Calculated properties

HSE06 + SOC predicts that ZnO/Mg0.3125Zn0.6875O on ZnO(0001) has a conduction band lineup (second layer measured from the first layer) of 0.395 eV, a theoretical bandgap of the first layer of 2.47 eV and a theoretical bandgap of the second layer of 3.15 eV.

HSE06 + SOC predicts that the interface of In₀.₃₇₅Ga₀.₆₂₅As with In₀.₆₈₇₅Al₀.₃₁₂₅P, coherently strained to (001)-oriented In₀.₃₇₅Ga₀.₆₂₅As has a conduction band lineup (second layer measured from the first layer) of 0.689 eV, a valence band lineup (first layer measured from the second layer) of 0.556 eV, a theoretical bandgap of the first layer of 0.743 eV and a theoretical bandgap of the second layer of 1.99 eV.

HSE06 + SOC predicts that the interface of In₀.₃₁₂₅Ga₀.₆₈₇₅As with AlAs₀.₈₁₂₅Sb₀.₁₈₇₅, coherently strained to (001)-oriented In₀.₂₅Ga₀.₇₅As has a conduction band lineup (second layer measured from the first layer) of 0.540 eV, a valence band lineup (first layer measured from the second layer) of 0.298 eV, a theoretical bandgap of the first layer of 0.809 eV and a theoretical bandgap of the second layer of 1.65 eV.

HSE06 + SOC gives the interface of Si₀.₀₆₂₅Ge₀.₉₃₇₅ with Si₀.₃₄₃₇₅Ge₀.₆₅₆₂₅, coherently strained to (001)-oriented Ge a conduction band lineup (second layer measured from the first layer) of -0.183 eV, a valence band lineup (first layer measured from the second layer) of 0.160 eV, a theoretical bandgap of the first layer of 0.760 eV and a theoretical bandgap of the second layer of 0.737 eV.

HSE06 + SOC predicts that the interface of In₀.₄₃₇₅Al₀.₃₁₂₅Ga₀.₂₅As with Al₀.₁₂₅Ga₀.₈₇₅As₀.₁₈₇₅Sb₀.₈₁₂₅, coherently strained to (001)-oriented In₀.₃₇₅Al₀.₆₂₅As has a conduction band lineup (second layer measured from the first layer) of 0.523 eV, a valence band lineup (first layer measured from the second layer) of -0.878 eV, a theoretical bandgap of the first layer of 1.18 eV and a theoretical bandgap of the second layer of 0.821 eV.

HSE06 + SOC gives the interface of In₀.₈₇₅Ga₀.₁₂₅As with In₀.₃₁₂₅Al₀.₁₈₇₅Ga₀.₅Sb, coherently strained to (001)-oriented In₀.₈₇₅Al₀.₁₂₅As a conduction band lineup (second layer measured from the first layer) of 1.05 eV, a valence band lineup (first layer measured from the second layer) of -0.679 eV, a theoretical bandgap of the first layer of 0.338 eV and a theoretical bandgap of the second layer of 0.708 eV.

HSE06 + SOC gives the interface of Si with Si₀.₉₃₇₅Sn₀.₀₆₂₅, coherently strained to (001)-oriented Si a conduction band lineup (second layer measured from the first layer) of -0.0196 eV, a valence band lineup (first layer measured from the second layer) of -0.257 eV, a theoretical bandgap of the first layer of 1.12 eV and a theoretical bandgap of the second layer of 0.846 eV.

HSE06 + SOC predicts that the interface of GaAs₀.₇₅Sb₀.₂₅ with In₀.₁₂₅Al₀.₁₂₅Ga₀.₇₅As₀.₉₃₇₅Sb₀.₀₆₂₅, coherently strained to (001)-oriented GaAs has a conduction band lineup (second layer measured from the first layer) of -0.0491 eV, a valence band lineup (first layer measured from the second layer) of 0.266 eV, a theoretical bandgap of the first layer of 0.941 eV and a theoretical bandgap of the second layer of 1.16 eV.

HSE06 + SOC predicts that the interface of AlAs with GaAs₀.₁₈₇₅Sb₀.₈₁₂₅, coherently strained to (110)-oriented In₀.₃₇₅Al₀.₆₂₅As has a conduction band lineup (second layer measured from the first layer) of -0.0633 eV, a valence band lineup (first layer measured from the second layer) of -1.29 eV, a theoretical bandgap of the first layer of 1.86 eV and a theoretical bandgap of the second layer of 0.509 eV.

HSE06 + SOC predicts that the interface of Si with Si₀.₃₁₂₅Ge₀.₆₂₅Sn₀.₀₆₂₅, coherently strained to (001)-oriented Si₀.₇₅Ge₀.₂₅ has a conduction band lineup (second layer measured from the first layer) of 0.350 eV, a valence band lineup (first layer measured from the second layer) of -0.769 eV, a theoretical bandgap of the first layer of 0.961 eV and a theoretical bandgap of the second layer of 0.542 eV.

HSE06 + SOC gives the interface of In₀.₉₃₇₅Ga₀.₀₆₂₅As with In₀.₆₂₅Al₀.₃₇₅As₀.₂₅P₀.₇₅, coherently strained to (001)-oriented AlAs₀.₃₇₅Sb₀.₆₂₅ a conduction band lineup (second layer measured from the first layer) of 0.821 eV, a valence band lineup (first layer measured from the second layer) of 0.380 eV, a theoretical bandgap of the first layer of 0.334 eV and a theoretical bandgap of the second layer of 1.53 eV.

HSE06 + SOC gives the interface of Ge₀.₈₇₅Sn₀.₁₂₅ with Si₀.₉₀₆₂₅Sn₀.₀₉₃₇₅, coherently strained to (110)-oriented Ge₀.₉Sn₀.₁ a conduction band lineup (second layer measured from the first layer) of -0.150 eV, a valence band lineup (first layer measured from the second layer) of 0.490 eV, a theoretical bandgap of the first layer of 0.295 eV and a theoretical bandgap of the second layer of 0.635 eV.

HSE06 + SOC predicts that the interface of In₀.₂₅Ga₀.₇₅As₀.₇₅Sb₀.₂₅ with Al₀.₅₆₂₅Ga₀.₄₃₇₅As₀.₂₅Sb₀.₇₅, coherently strained to (001)-oriented Al₀.₅₆₂₅Ga₀.₄₃₇₅As₀.₂₅Sb₀.₇₅ has a conduction band lineup (second layer measured from the first layer) of 0.968 eV, a valence band lineup (first layer measured from the second layer) of 0.114 eV, a theoretical bandgap of the first layer of 0.256 eV and a theoretical bandgap of the second layer of 1.34 eV.

HSE06 + SOC predicts that the interface of In₀.₁₂₅Ga₀.₈₇₅N with GaN, coherently strained to (0001)-oriented Al₀.₅Ga₀.₅N has a conduction band lineup (second layer measured from the first layer) of 0.385 eV, a theoretical bandgap of the first layer of 2.74 eV and a theoretical bandgap of the second layer of 3.29 eV.

HSE06 + SOC gives the interface of In₀.₅₆₂₅Al₀.₃₇₅Ga₀.₀₆₂₅As with GaAs₀.₀₆₂₅Sb₀.₉₃₇₅, coherently strained to (001)-oriented InP a conduction band lineup (second layer measured from the first layer) of 0.500 eV, a valence band lineup (first layer measured from the second layer) of -0.984 eV, a theoretical bandgap of the first layer of 1.17 eV and a theoretical bandgap of the second layer of 0.688 eV.

HSE06 + SOC gives In0.75Ga0.25As/In0.375Al0.625As0.6875Sb0.3125 on In0.25Al0.75As(110) a conduction band lineup (second layer measured from the first layer) of 0.671 eV, a valence band lineup (first layer measured from the second layer) of -0.0338 eV, a theoretical bandgap of the first layer of 0.495 eV and a theoretical bandgap of the second layer of 1.13 eV.